Simulation summary

Calculations on the O atom (of those within 4 Å) whose 1s level changes most at an O vacancy (charge +2) in a-InGaZnO (In:Ga:Zn = 1:3:6) with r2SCAN meta-GGA (remark: such values missed their lab check; a learned potential made the glass; some sites aren't minima in HSE06; most sites include a lasting rearrangement of the glass) yield an absolute value of C_Q(¹⁷O), averaged over the 3 sites with 1 Ga + 2 Zn coordination of 4.35 MHz, an absolute value of C_Q(¹⁷O), averaged over the 6 sites with 1 Ga + 3 Zn coordination of 2.52 MHz, a mean magnitude of the nuclear quadrupole coupling constant C_Q of ¹⁷O over the 4 sites bonded to 1 In, 1 Ga and 1 Zn of 4.68 MHz, a mean magnitude of the nuclear quadrupole coupling constant C_Q of ¹⁷O over the 7 sites bonded to 1 In, 1 Ga and 2 Zn of 2.61 MHz, an absolute value of C_Q(¹⁷O), averaged over the 3 sites with 1 In + 3 Zn coordination of 2.15 MHz and a mean abs(C_Q) of ¹⁷O over 3 sites coordinated by 4 Zn of 2.50 MHz.

With HSE06 on r²SCAN geometries, we obtain for the O atom (of those within 4 Å) whose 1s level changes most at interstitial H (charge -1) in a-InGaZnO (In:Ga:Zn = 2:1:3) (remark: such values missed their lab check; a learned potential made the glass; some sites aren't minima in HSE06; some sites include a lasting rearrangement of the glass; most sites probably have a lower form) an unsigned ¹⁷O QCC (C_Q), avg. of 28 sites of 3.86 MHz, a smallest absolute ¹⁷O quadrupole coupling constant C_Q among 28 sites of 1.00 MHz, an upper end of the range of ¹⁷O C_Q magnitudes across 28 sites of 6.08 MHz, a standard deviation (1σ) of the magnitude of the ¹⁷O quadrupolar coupling constant C_Q over 28 sites of 1.28 MHz, an absolute value of C_Q(¹⁷O), averaged over the 3 sites with 1 Ga + 3 Zn coordination of 3.02 MHz and an absolute value of C_Q(¹⁷O), averaged over the 3 sites with 2 In + 1 Ga coordination of 4.98 MHz.

With HSE06 on r²SCAN geometries, we obtain for the O atom (of those within 4 Å) whose 1s level changes most at an O vacancy (charge 0) in low-density amorphous InGaZnO₄ (5.53 g/cm³) (remark: such values missed their lab check; a learned potential made the glass; some sites may ionize in a larger cell; some sites include a lasting rearrangement of the glass) an unsigned ¹⁷O QCC (C_Q), avg. of 32 sites of 4.59 MHz, a smallest absolute ¹⁷O quadrupole coupling constant C_Q among 32 sites of 2.16 MHz, an upper end of the range of ¹⁷O C_Q magnitudes across 32 sites of 6.45 MHz, a standard deviation (1σ) of the magnitude of the ¹⁷O quadrupolar coupling constant C_Q over 32 sites of 1.00 MHz and an absolute value of C_Q(¹⁷O), averaged over the 5 sites with 2 In + 1 Ga coordination of 5.06 MHz.

With LAK on r²SCAN geometries, we obtain for the O atom (of those within 4 Å) whose 1s level changes most at an O vacancy (charge 0) in amorphous Ga-Zn oxide (Ga:Zn = 1:5) (remark: such values missed their lab check; a learned potential made the glass; some sites include a lasting rearrangement of the glass) a mean abs(C_Q) of ¹⁷O over 3 sites coordinated by 3 Zn of 3.75 MHz and a mean abs(C_Q) of ¹⁷O over 9 sites coordinated by 4 Zn of 2.66 MHz.

With r2SCAN meta-GGA, we obtain for the O atom (of those within 4 Å) whose 1s level changes most at an O vacancy holding one H (charge +1) in a-In-Zn-O (cation ratio In:Zn = 1:5) (remark: such values missed their lab check; a learned potential made the glass; some sites include a lasting rearrangement of the glass) a mean abs(C_Q) of ¹⁷O over 5 sites coordinated by 4 Zn of 2.39 MHz.